Calculated properties

Task: estimate the GGA-PBEsol result for a Si(N) center (site 6 of 7) in yttrium scandium aluminum nitride (YSc3Al3N7) in #160 (4.76% Si).
Answer: average bond length at the dopant site (6 nearest neighbors) 2.528 Å and relative variation of the volume per atom 4.085 %

Task: estimate the DFT-LDA result for the (11-20) surface of MgY2C2 in P-6m2 (3.7 Å film).
Answer: workfunction 3.21 eV

Task: estimate the HSE06@PBE result for the (100) surface of HfGeO4 in Cmmm (9.8 Å film).
Answer: calculated VBM–CBM gap 2.19 eV

Task: estimate the GGA-PBE result for scandium aluminum gallium oxide (Sc2AlGaO6) in #146 (remark: doubtful: it includes the strain energy of another functional's geometry).
Answer: E_f -2.91 eV/atom

Task: estimate the GGA-PBE result for the W-Au compound W3Au in #225.
Answer: E_f 0.55 eV/atom

Task: estimate the GGA-PBE result for the O3-CoNaO2(11-20) surface in #166 (5.8 Å film).
Answer: valence band maximum below the vacuum level 3.41 eV

Task: estimate the DFT-LDA result for a sheet of niobium sulfide (NbS2) in #194 (1 layer).
Answer: electronic DOS in a window of about ±0.2 eV centered on the Fermi energy 0.827 states/eV per atom

Q: What does HSE03 give for a sheet of NiClI in R3m (1 layer)?
A: The highest spin moment of any atom is 1.546 Bohr magnetons.